Computed values

crystal	case	method	net magnetic moment μ [Bohr magnetons per atom]
half-Heusler ErPtBi	+2% (001) biaxial strain, out-of-plane dimension fixed	PBEsol	0.91